Simulation summary

Ba3V2O8 in R-3m, Hf substituting for V, 1 in 4 | DFT (r2SCAN) | net spin magnetic moment per cell: 1 μ_B | largest on-site spin moment: 0.391 μ_B
tribarium silicate in I4/mcm, #140, Ge_O (next to 6 Ba), 1 in 20 | DFT (r2SCAN) | net spin magnetic moment per cell: 2 μ_B
Mg8PSe7 in Cm, far pair | DFT (r2SCAN) | net spin magnetic moment per cell: 2 μ_B | largest on-site spin moment: 0.492 μ_B | E(pair) − E(isolated defects): -0.035 eV
wurtzite zinc monoselenide in P6_3mc, #186, Ta_Zn, 1 in 24 | r2SCAN-L (remark: doubtful: the moment doesn't fit the electron count, so bands are partly filled on this k-mesh) | net spin magnetic moment per cell: 2.75 μ_B | largest on-site spin moment: 1.567 μ_B
thallium trichlorostannate in R-3, #148, neutral v_Tl, 30-atom cell | DFT (r2SCAN) | net spin magnetic moment per cell: 1 μ_B | largest on-site spin moment: 0.244 μ_B
magnesium cadmium selenide Mg3CdSe4 in P-43m, #215, neutral v_Cd, 32-atom cell | DFT-LDA | net spin magnetic moment per cell: 2 μ_B | largest on-site spin moment: 0.365 μ_B
barium lanthanum ruthenium oxide Ba2LaRuO6 in P-1, #2, neutral La_Ba, 30-atom cell | MVS (remark: not the ground state) | net spin magnetic moment per cell: 7.998 μ_B | largest on-site spin moment: 2.001 μ_B
monoclinic caustic soda, neutral v_H, 24-atom cell | WC | net spin magnetic moment per cell: 1 μ_B | largest on-site spin moment: 0.470 μ_B